First-principles data

compound  symmetry  case  method  remark  result
monocation [Fe(C₄H₅NO₄)(H₂O)₃]⁺ in water solution  -  octahedral, sextet, ligand bound by 1 amine N and 2 carboxyl O; ligand, in any protonation state: iminodiacetate  ωB97M-V/SMD//B3LYP-D4 with 12 explicit outer waters  -  total IAO charge on the outer water molecules 0.36 e
S-covered Nb(110) at a coverage of 13.0 S atoms/nm², starting from the clean surface  -  reaction H2S(g) → S(surface) + H2(g), 0.92 nm² cell  RPBE//r2SCAN+rVV10  r2SCAN+rVV10 missed its lab check; a rebuilt layer, which a real surface needn't reach  ΔE_r averaged over coverage from 0 to this value -1.99 eV
orthorhombic ZrSi₂  Cmcm  interstitial Au diffusion, axes c < a < b  r2SCAN  -  Q_B(Au, TS) from Bader charge analysis -1.35 e; magnetic moment of Au at the transition state 0 μ_B; relaxation volume ΔV_rel at the transition state 22.1 Å3; nearest gold-silicon distance at the transition state 2.30 angstrom; nearest gold-zirconium distance at the transition state 2.78 angstrom
the aqueous oxidation of the Si-Si bond of SiF3-SiH2CH3 (a cluster model of carbon-doped silicon) by H2O2  -  3 further explicit waters, etchant at 1 mol/L, multistep oxidation  LC-ωPBE-D3(BJ)/SMD//B3LYP-D4  this method missed its lab check; in ωB97M-V/SMD it lies below a neighboring minimum, so is no barrier from that side  Gibbs free energy of the first transition state (Si-O bond formation and H transfer) relative to the separated reactants at 25 °C 38.5 kJ mol⁻¹
amorphous oxide of Ga and Zn in the atomic ratio 5:1  -  O atom (bonded to 3 Ga; 3.74 Å from the defect) at interstitial H (charge -1; as a hydroxyl; nearest metals Zn at 2.5 Å, Ga at 2.5 Å, Ga at 2.5 Å, Ga at 2.6 Å and Ga at 2.8 Å)  r2SCAN  such values missed their lab check; a learned potential made the glass; metals trap two of the electrons; includes a lasting rearrangement of the glass  ¹⁷O quadrupole coupling C_Q (eQV_zz/h) 5.53 MHz; asymmetry parameter of the nuclear quadrupole interaction 0.30
tetragonal IrO₂  P4₂/mnm  interstitial B diffusion, at the highest saddle for diffusion along [001], B next to 4 O  r2SCAN  -  q_Bader(B) 2.23 e; QTAIM atomic basin volume of B 1.7 Å3
β-Si₃N₄  P6₃/m  pair made of Ti substituting for Si and the H interstitial, net spin 0 μB at charge -1 and 1 μB at charge -2  HISS  such values missed their lab check  reorganisation energy λ for q = -1, starting at the q = -2 equilibrium geometry 0.84 eV; Huang–Rhys factor for lattice relaxation after the charge-state change -2 → -1, evaluated in charge state -1 11; ħω_eff, charge state q = -1, along the -1/-2 configuration coordinate 67 meV; reorganisation energy λ for q = -2, starting at the q = -1 equilibrium geometry 0.84 eV; Huang–Rhys factor for lattice relaxation after the charge-state change -1 → -2, evaluated in charge state -2 11; ħω_eff, charge state q = -2, along the -1/-2 configuration coordinate 65 meV
interstitial oxygen impurity just beneath the (111) face of palladium  -  the most weakly bound atom of an adsorbed layer of 5.0 O atoms/nm² (3 per cell), with the others left on the surface, most stable site 2.15 to 4.3 Å deep  rev-vdW-DF2  -  signed vertical distance of O above the clean slab's top atoms -3.69 angstrom; shortest d(O–Pd) 1.95 angstrom; shortest distance from this oxygen atom to another oxygen atom of the layer 5.30 angstrom; partial charge on O from Bader analysis -0.69 e
Pd at the Σ17 (410)[001] symmetric tilt grain boundary in fcc Cu  -  substituting for Cu 1.9 Å from the boundary plane, one solute atom per 0.79 nm²  r2SCAN  this method missed its lab check  solute segregation energy, referenced to a substitutional site in bulk Cu (negative values favour segregation) -0.04 eV
orthorhombic MgZnO₂  Pmc2₁  Al substituting for Mg, an ordered alloy  DD-RSH-CAM  -  nearest-neighbor Al-O distance (charge state +1) 1.78 angstrom; Al off-site displacement, q = +1 0.02 angstrom
zircon-type HfSiO₄  -  pair made of P substituting for Si and antisite Si on the Hf sublattice, charge 0, spin 1/2, about C1 symmetry, nucleus: O with 1 Si at 1.59 Å and 1 Hf at 2.07 Å, 2.33 Å from the atom with the most spin  HSE06  -  isotropic hyperfine parameter a for ¹⁷O -21.2 MHz; anisotropic part b of the ¹⁷O hyperfine interaction (A∥ = a_iso + 2b) -4.74 MHz; ¹⁷O quadrupole coupling constant -2.85 MHz; nuclear quadrupole coupling asymmetry η 0.75; Voronoi spin population of the atom 0.033 electrons; spin-up minus spin-down s occupation in the atom's PAW sphere 0.002 electrons
germanium impurity at the CSL Σ3 (111)[11̄0] symmetric tilt boundary in face-centred cubic rhodium  -  one solute atom per 0.75 nm²  r2SCAN  not checked against measurements; the host has moments that may be an artifact  solute energy at the most stable free-surface site on either side of the fracture, relative to substitutional solution in bulk Rh (negative = segregates) -0.91 eV
reaction IrCp(CO)2* → IrCp(CO)* + CO* on Ir(111) precovered with 3.7 NH per nm²  -  1.61 nm² cell  RPBE//rev-vdW-DF2  the layer has a lower arrangement that the search missed; the search may have missed a lower arrangement of the layer  transition-state energy relative to the gas-phase reactant -0.16 eV
hydrogen atom adsorbed on Al/Co-terminated CoAl (110) at an AlCl precoverage of 4.4 per nm²  -  0.91 nm² cell  rev-vdW-DF2  -  net Bader charge of the adsorbate -0.38 e; ΔWF on adsorption -0.05 eV; ω_max of the adsorbate (harmonic) 1233 cm-1
bimolecular gas-phase exchange ZrF₄ + SiH₂Cl₂ → ZrHF₃ + SiHCl₂F  -  -  PW6B95-D3(BJ)//ωB97X-D3(BJ)  not checked against measurements  enthalpy of reaction at 298 K 77.0 kJ mol⁻¹
bare tetragonal SrTiO3(001), SrO-ended  -  ordered monolayer of C6H6O (R-OH → RO* + H*, R = phenyl, H* on a surface anion)  optB88-vdW on rev-vdW-DF2 geometries  not checked against measurements; a small difference, which magnifies errors  differential reaction energy per molecule from 2.20 to 3.30 molecules/nm² (negative = favorable) -1.7 eV; differential reaction energy per molecule from 3.30 to 4.95 molecules/nm² (negative = favorable) -1.5 eV